r2SCAN meta-GGA gives tetragonal NbBa<sub>2</sub>S<sub>4</sub> [I4/mmm] a density of 4.47 g/cm³, an energy above competing phases of 25 meV/atom, a cohesive energy of 5.11 eV/atom and a states at Fermi level of 0.29 per eV per atom. HSE06 hybrid DFT gives monoclinic InSb<sub>2</sub>Se<sub>3</sub> [C2/m] a volume of 31 Å³ per atom. r2SCAN meta-GGA gives hexagonal GaHf<sub>2</sub>N [P6<sub>3</sub>/mmc] a root-mean-square Fermi velocity of 6.17 10⁵ m/s, a plasma frequency along a of 4.65 eV, a plasma frequency along b of 4.65 eV and a plasma frequency along c of 3.77 eV. r2SCAN meta-GGA predicts that Sr2Ag12Al5 [R-3m] has a density of 7.30 g/cm³, an energy above competing phases of 18 meV/atom, a cohesive energy of 3.13 eV/atom and a states at Fermi level of 0.28 per eV per atom. r2SCAN+DMFT at 600 K with a fixed double counting, paramagnetic, with an assumed rate for phonons predicts that tetragonal Sn<sub>2</sub>Fe [I4/mcm] (double counting: fixed, kelvin: 600) has a paramagnet's resistivity at 600 K by DMFT of 137 μΩ cm. Boltzmann equation in PET-MAD, on a structure that the potential relaxed and DFT didn't predicts that orthorhombic Sr<sub>4</sub>N<sub>2</sub>Se [Pnma] (temperature: 300, grain: 20) has a mean lattice thermal conductivity in grains of 20 nm at 300 K by the Boltzmann equation in a learned potential of 1.31 W/(m K). r2SCAN+rVV10 gives the (100) surface of monoclinic HfTl<sub>2</sub>SeS<sub>2</sub> [P2<sub>1</sub>/m] a surface energy of 0.3 J/m². an optimally tuned hybrid gives Sm2Ti2O7 [Fd-3m] (remark: 4f levels left out) a calculated band gap of 4.8 eV. Experiment gives it a band gap of 3.5 eV. r2SCAN meta-GGA predicts that tetragonal trirutile Ta<sub>2</sub>CrO<sub>6</sub> has a bulk modulus of 226 GPa. r2SCAN, at 300 K with vibrations gives PrTl2 [Cmmm] a volume at 300 K with vibrations by r2SCAN of 29.39 Å³ per atom. r2SCAN meta-GGA gives orthorhombic GaHo<sub>4</sub>Ge<sub>3</sub> [Pmm2] (remark: 4f moments left out) a net moment of 0.0 μB per atom. Boltzmann equation in r2SCAN gives trigonal SrGeTeO<sub>6</sub> [P312] a share of the lattice thermal conductivity that is tunnelling between modes at 300 K by the Boltzmann equation in r2SCAN of 2.01 %, a ratio of the best direction's lattice thermal conductivity to the worst's at 300 K by the Boltzmann equation in r2SCAN of 2.17, a lattice thermal conductivity in its worst direction at 300 K by the Boltzmann equation in r2SCAN of 5.71 W/(m K), a mean width of the phonons, as a share of their frequency, at 300 K by the Boltzmann equation in r2SCAN of 1.07 %, a mean lattice thermal conductivity at 300 K by the Boltzmann equation in r2SCAN of 10.15 W/(m K) and a mean lattice thermal conductivity in r2SCAN at 300 K in grains of 20 nm of 4.08 W/(m K).